Calculated properties

DD-PBE0 on HSE06 geometries gives a substitutional Cd dopant (Cd_Si) in Si (charge -1, spin 1/2, about Cs symmetry, nucleus: Si with 4 Si at 2.35 to 2.36 Å, 6.07 Å from the atom with the most spin, mean of 2 alike) (remark: sensitive to the k-mesh) a net spin on the atom (in its Voronoi cell) of 0.026 electrons.